Simulation summary

Calculations on [Fe(C3H3O4)(H2O)5]²⁺(aq) (octahedral, sextet, ligand bound by 1 carboxyl O, protonated at carboxyl O; ligand, in any protonation state: malonate) with ωB97M-V/SMD//B3LYP-D4 with no outer waters yield a Wiberg bond order from Fe to the ligand's carboxyl O of 0.45, a lowest Wiberg bond order from Fe to water of 0.22 and a highest Wiberg bond order from Fe to water of 0.26.
Calculations on the reaction O-H* + Mo(NtBu)2(NMe2)2 → O-Mo(NtBu)2(NMe2)* + HNMe2 (Mo(NtBu)2(NMe2)2 = bis(tert-butylimido)bis(dimethylamido)molybdenum) on Cu2O(100) with 5.6 bridging OH per 100 Å² (model for the native oxide on copper) (1.43 nm² supercell) with optB88-vdW//r2SCAN+rVV10 (remark: r2SCAN+rVV10 missed its lab check on barriers) yield an activation barrier (from the adsorbed state) of 0.42 eV and a transition-state energy (relative to the separated reactants) of -0.97 eV.
With PBE0-D3(BJ), we obtain for the gas-phase reaction SbCl2(OMe) → SbCl2 + OMe (remark: not checked against measurements) a bond dissociation enthalpy at 298 K of 286.1 kJ/mol and a reaction entropy at 298 K and 1 bar of 167 J/(mol K).
With r2SCAN with HSE06 band edges, we obtain for a Li interstitial (Li_i) in alpha-gallium nitride (under the most favourable growth conditions for the dopant, Δμ_Li = -0.54 eV relative to the elemental phase) (remark: a lower state may be missing; not checked against measurements) a formation energy with Fermi level at valence band top (charge +1) of -0.82 eV and a formation energy with Fermi level in mid gap of 0.79 eV.
Calculations on the gas-phase reaction AlH3(NEtMe2) → AlH3 + NEtMe2 with a collision-limit estimate on ωB97M-V//PBE0-D3(BJ) (remark: not checked against measurements) yield a log10 of an upper bound on the high-pressure rate constant in s⁻¹ (200 °C) of 3.2, a log10 of an upper bound on the high-pressure rate constant in s⁻¹ (300 °C) of 5.7 and a log10 of an upper bound on the high-pressure rate constant in s⁻¹ (400 °C) of 7.5.
Calculations on Sb on the Ga site (Sb_Ga) in IGZO in P2/m, monoclinic (ordered cations, ground-state configuration in each charge state) with HSE06 (remark: not checked against measurements) yield a change in formation energy at a hydrostatic volume change of -1.5% (charge +2, Fermi level at the valence band top) of 203 meV, a change in formation energy at a hydrostatic volume change of +1.5% (charge +2, Fermi level at the valence band top) of -195 meV, a change in formation energy at -2% biaxial strain in the (001) plane (charge +2, Fermi level at the valence band top) of -96 meV, a change in formation energy at +2% biaxial strain in the (001) plane (charge +2, Fermi level at the valence band top) of 92 meV, a change in formation energy at -1% strain under uniaxial stress along [100] (charge +2, Fermi level at the valence band top) of 7 meV and a change in formation energy at +1% strain under uniaxial stress along [100] (charge +2, Fermi level at the valence band top) of -10 meV.
With vdW-DF2, we obtain for NO on H-covered Ru(0001) (θ_H = 1 ML, fcc hollows) (intact molecule, surface coverage 0.99 nm^-2) (remark: not checked against measurements; a bond of the surface opens) an adsorption energy (negative if bound) of -0.91 eV.
Calculations on Cl on N's site in wurtzite AlN in P63mc (neutral, Cl relaxed off the site) with r²SCAN yield a displacement of Cl from the lattice site of 0.71 Å.